{"compound": "Ba2CaTe3", "space_group": "P-3m1", "method": "DFT (PBEsol)", "formation energy [eV per atom]": -1.72}
{"compound": "In5AlP6", "space_group": "No. 25", "method": "DFT (PBEsol)", "calculated min. direct gap [eV]": 0.875}
{"compound": "MoPtNi2", "space_group": "I-4m2", "method": "DFT (PBEsol)", "formation energy [eV per atom]": -0.21}
{"compound": "ScZr4", "space_group": "No. 87", "method": "r2SCAN+SOC", "formation energy [eV per atom]": 0.05}
{"compound": "Hf2N", "space_group": "No. 58", "method": "r2SCAN meta-GGA", "total EPC strength λ": 0.407, "electron mean free path λ (300 K) [nm]": 5.904}
{"compound": "AgPdAl2", "space_group": "Fm-3m", "method": "DFT (PBEsol)", "formation energy [eV per atom]": -0.48}
{"compound": "Cs2SrPb2Se4", "space_group": "No. 12", "system": "ε_biax = -1% in the (001) plane", "method": "DFT-LDA", "mean atomic volume [Å³/atom]": 33.3}
{"compound": "Tl4H3F", "space_group": "No. 139", "method": "MN12-L", "DOS near EF (about ±0.2 eV) [states/eV per atom]": 0.157}
{"compound": "K2NaLiSSe", "space_group": "Pmm2", "method": "DFT (PBEsol)", "elastic-constant Debye temperature TD [K]": 271.2}
{"compound": "SrZnO2", "space_group": "No. 152", "method": "HISS", "lowest q = 0 optical phonon frequency ν_opt (minus sign if imaginary) [1/cm]": 45.22}
{"compound": "TiMg2", "space_group": "No. 191", "method": "BEEF-vdW", "mean atomic volume [Å³/atom]": 20.3}
{"compound": "PtGaAgZn", "space_group": "No. 99", "method": "HSE03+SOC", "DOS near EF (about ±0.2 eV) [states/eV per atom]": 0.301}
{"compound": "Sr2CdO3", "space_group": "No. 71", "method": "DFT (PBEsol)", "remark": "doubtful: two programs disagree under PBEsol", "static εr": 35.2}
{"compound": "B1 MgTe", "method": "AFQMC", "K0 [GPa]": 53}
{"compound": "ordered Ba0.5Ca0.5Au", "space_group": "No. 123", "method": "r2SCAN meta-GGA", "ab-plane electron-phonon resistivity at 300 K [μΩ cm]": 22.68, "c-axis ρe-ph at 300 K [μΩ cm]": 23.96, "total EPC strength λ": 0.449, "electron mean free path λ (300 K) [nm]": 6.601}
{"compound": "Y6InGa2P3", "space_group": "No. 12", "method": "DFT (PBEsol)", "longitudinal wave velocity of the polycrystalline aggregate [km/s]": 4.832, "speed of sound (shear waves, polycrystal) [km/s]": 2.716, "elastic-constant Debye temperature TD [K]": 311.9}
{"compound": "GeSc2Te4", "space_group": "No. 166", "system": "ε_biax = +0.5% in the (0001) plane", "method": "DFT-LDA", "lowest q = 0 optical phonon frequency ν_opt (minus sign if imaginary) [1/cm]": 45.84}
{"compound": "In2GeS", "space_group": "No. 166", "method": "PET-OMat-S (machine-learned potential)", "K0 [GPa]": 52}
{"compound": "CoPdNi2", "space_group": "No. 123", "method": "r2SCAN-L", "remark": "doubtful: the cell isn't fully relaxed", "mean atomic volume [Å³/atom]": 12.0}
{"compound": "Mg2HgZn2S5", "space_group": "I-4m2", "system": "at 1.5 GPa", "method": "DFT (PBEsol)", "calculated Eg [eV]": 1.53}
{"compound": "La2AsSe", "space_group": "No. 123", "method": "HSE06 hybrid DFT", "mean atomic volume [Å³/atom]": 28.7}
{"compound": "RbMgAgTe2", "space_group": "No. 119", "system": "uniaxial [001] strain of +1%, laterally clamped", "method": "r2SCAN meta-GGA", "mean NN distance [Å]": 3.070, "shortest Te–neighbor distance in the first coordination shell [Å]": 2.862, "maximum distance from Te to its first-shell neighbors [Å]": 2.862}
{"compound": "ZrCoSi", "space_group": "P4/nmm", "method": "DFT-LDA", "DOS near EF (about ±0.4 eV) [states/eV per atom]": 0.749}
{"compound": "CdHgC4N4SeS3", "space_group": "P1", "method": "r2SCAN meta-GGA", "calculated Eg [eV]": 2.75}